amorphous indium gallium zinc oxide with an atomic ratio of In:Ga:Zn = 1:1:4, Zn atom (bonded to 4 O at 1.94 to 1.99 Å), melt-quench model no. 1, without defects | LAK on r2SCAN geometries (remark: such values missed their lab check; a learned potential made the glass) | quadrupole coupling C_Q of ⁶⁷Zn 15.1 MHz
amorphous indium gallium zinc oxide with an atomic ratio of In:Ga:Zn = 5:1:6, Zn atom (bonded to 4 O; 2.88 Å from the defect) at an O vacancy holding one H (charge -1; as H on metal; the missing O was bonded to 1 In, 1 Ga and 1 Zn; nearest metals Ga at 1.6 Å, In at 2.2 Å, Zn at 2.9 Å, In at 3.3 Å and In at 3.5 Å) | r2SCAN (remark: such values missed their lab check; a learned potential made the glass; it may ionize in a larger cell; metals trap two of the electrons, and in HSE06 such forms are almost never as stable as charge +1) | quadrupole coupling C_Q of ⁶⁷Zn 41.8 MHz | field-gradient asymmetry η 0.52
amorphous indium gallium zinc oxide with an atomic ratio of In:Ga:Zn = 3:1:2, Zn atom (bonded to 4 O at 1.89 to 2.08 Å), melt-quench model no. 1, without defects | r2SCAN with semicore states (remark: such values missed their lab check; a learned potential made the glass) | quadrupole coupling C_Q of ⁶⁷Zn -27.2 MHz
am-InGaZnO4, Zn atom (with a share of the trapped electrons; neighbours O at 1.96, 2.02 and 2.05 Å; nearest metal Ga at 2.34 Å; 2.4 Å from the defect) at interstitial H (charge -1; as a hydroxyl; nearest metals Zn at 2.4 Å, Zn at 2.5 Å, Zn at 2.6 Å, In at 2.6 Å and Ga at 2.8 Å) | HSE06 on r2SCAN geometries (remark: such values missed their lab check; a learned potential made the glass; it may ionize in a larger cell; metals trap two of the electrons, and in HSE06 such forms are almost never as stable as charge +1) | quadrupole coupling C_Q of ⁶⁷Zn -18.7 MHz | field-gradient asymmetry η 0.21
amorphous In-Ga-Zn oxide (In:Ga:Zn = 2:1:3), Zn atom (bonded to 5 O at 1.99 to 2.20 Å), defect-free, quenched sample 2 | r2SCAN (remark: such values missed their lab check; a learned potential made the glass) | quadrupole coupling C_Q of ⁶⁷Zn 16.5 MHz | field-gradient asymmetry η 0.87
amorphous indium gallium zinc oxide with an atomic ratio of In:Ga:Zn = 1:2:1, Zn atom (bonded to 5 O; 3.66 Å from the defect) at an O vacancy holding one H (charge -1; as H on metal; the missing O was bonded to 2 In and 1 Ga; nearest metals Ga at 1.6 Å, In at 1.9 Å, In at 2.3 Å, In at 3.2 Å and Zn at 3.3 Å) | r2SCAN (remark: such values missed their lab check; a learned potential made the glass; metals trap two of the electrons, and in HSE06 such forms are almost never as stable as charge +1) | quadrupole coupling C_Q of ⁶⁷Zn -25.9 MHz | field-gradient asymmetry η 0.25
amorphous indium gallium zinc oxide with an atomic ratio of In:Ga:Zn = 1:1:2, Zn atom (bonded to 4 O; 3.95 Å from the defect) at an O vacancy (charge 0; the missing O was bonded to 3 In and 1 Zn; nearest metals In at 1.8 Å, Zn at 1.8 Å, In at 2.2 Å, In at 2.9 Å and Zn at 3.7 Å) | r2SCAN (remark: such values missed their lab check; a learned potential made the glass) | quadrupole coupling C_Q of ⁶⁷Zn 21.3 MHz | field-gradient asymmetry η 0.79
amorphous indium gallium zinc oxide with an atomic ratio of In:Ga:Zn = 4:1:1, Zn atom (bonded to 4 O; 3.20 Å from the defect) at interstitial H (charge -1; as a hydroxyl; nearest metals Zn at 2.2 Å, In at 2.4 Å, In at 2.6 Å, Ga at 2.7 Å and Zn at 3.2 Å) | HSE06 on r2SCAN geometries (remark: such values missed their lab check; a learned potential made the glass; the structure isn't a minimum in HSE06; metals trap two of the electrons, and in HSE06 such forms are almost never as stable as charge +1; includes a lasting rearrangement of the glass) | quadrupole coupling C_Q of ⁶⁷Zn 27.0 MHz
amorphous In-Ga-Zn oxide (In:Ga:Zn = 1:3:2), Zn atom (bonded to 4 O at 1.89 to 2.08 Å), defect-free, quenched sample 2 | r2SCAN (remark: such values missed their lab check; a learned potential made the glass) | quadrupole coupling C_Q of ⁶⁷Zn 15.8 MHz | field-gradient asymmetry η 0.83
amorphous indium gallium zinc oxide with an atomic ratio of In:Ga:Zn = 2:1:1, Zn atom (bonded to 4 O; to 5 O without the defect; 2.11 Å from the defect) at an O vacancy (charge 0; the missing O was bonded to 3 In and 1 Zn; nearest metals In at 1.8 Å, In at 2.0 Å, Zn at 2.1 Å, In at 2.6 Å and Ga at 3.3 Å) | LAK on r2SCAN geometries (remark: such values missed their lab check; a learned potential made the glass) | quadrupole coupling C_Q of ⁶⁷Zn 15.2 MHz
amorphous In-Zn mixed oxide with a molar In-to-Zn ratio of 1:3, Zn atom (bonded to 5 O; 3.37 Å from the defect) at an O vacancy (charge 0; the missing O was bonded to 1 In and 3 Zn; nearest metals In at 1.7 Å, Zn at 1.8 Å, Zn at 1.9 Å, Zn at 2.3 Å and Zn at 3.4 Å) | HSE06 on r2SCAN geometries (remark: such values missed their lab check; a learned potential made the glass) | quadrupole coupling C_Q of ⁶⁷Zn -13.8 MHz
amorphous Ga-Zn mixed oxide with a molar Ga-to-Zn ratio of 1:1, Zn atom (bonded to 5 O; 2.75 Å from the defect) at an O vacancy holding one H (charge -1; as H on metal; the missing O was bonded to 3 Ga; nearest metals Ga at 1.8 Å, Ga at 1.9 Å, Ga at 2.3 Å, Zn at 3.1 Å and Zn at 3.2 Å) | HSE06 on r2SCAN geometries (remark: such values missed their lab check; a learned potential made the glass; metals trap two of the electrons, and in HSE06 such forms are almost never as stable as charge +1) | quadrupole coupling C_Q of ⁶⁷Zn 13.6 MHz
amorphous indium gallium zinc oxide with an atomic ratio of In:Ga:Zn = 1:3:6, Zn atom (bonded to 4 O and 1 H; to 5 O without the defect; 2.07 Å from the defect) at an O vacancy holding one H (charge +1; as H on metal; the missing O was bonded to 1 Ga and 3 Zn; nearest metals Ga at 1.7 Å, Zn at 2.1 Å, Zn at 2.4 Å, Zn at 2.8 Å and Zn at 3.3 Å) | r2SCAN (remark: such values missed their lab check; a learned potential made the glass) | quadrupole coupling C_Q of ⁶⁷Zn 28.4 MHz | field-gradient asymmetry η 0.63
amorphous Ga-Zn mixed oxide with a molar Ga-to-Zn ratio of 1:5, Zn atom (bonded to 4 O at 1.88 to 2.09 Å), melt-quench model no. 1, without defects | LAK on r2SCAN geometries (remark: such values missed their lab check; a learned potential made the glass) | quadrupole coupling C_Q of ⁶⁷Zn -24.9 MHz
amorphous indium gallium zinc oxide with an atomic ratio of In:Ga:Zn = 5:1:3, Zn atom (bonded to 4 O; 3.87 Å from the defect) at an O vacancy holding two H (charge 0; as two H on metals; the missing O was bonded to 2 In and 1 Zn; nearest metals In at 2.1 Å, In at 2.1 Å, Zn at 2.2 Å, In at 3.2 Å and Zn at 3.2 Å) | r2SCAN (remark: such values missed their lab check; a learned potential made the glass) | quadrupole coupling C_Q of ⁶⁷Zn -30.2 MHz | field-gradient asymmetry η 0.53
amorphous indium gallium zinc oxide with an atomic ratio of In:Ga:Zn = 3:2:1, Zn atom (bonded to 5 O; 3.65 Å from the defect) at an O vacancy holding one H (charge +1; as H on metal; the missing O was bonded to 3 In and 1 Ga; nearest metals Ga at 2.1 Å, In at 2.2 Å, In at 2.3 Å, In at 2.6 Å and Zn at 3.6 Å) | LAK on r2SCAN geometries (remark: such values missed their lab check; a learned potential made the glass) | quadrupole coupling C_Q of ⁶⁷Zn 25.1 MHz
amorphous In-Zn mixed oxide with a molar In-to-Zn ratio of 1:5, Zn atom (neighbours O at 1.97, 1.97, 1.99 and 2.02 Å; nearest metal Zn at 2.89 Å; 3.48 Å from the defect) at an O vacancy (charge +2; the missing O was bonded to 4 Zn; nearest metals Zn at 1.9 Å, Zn at 2.0 Å, Zn at 2.1 Å, Zn at 2.5 Å and Zn at 2.9 Å) | LAK on r2SCAN geometries (remark: such values missed their lab check; a learned potential made the glass) | quadrupole coupling C_Q of ⁶⁷Zn -13.5 MHz | field-gradient asymmetry η 0.79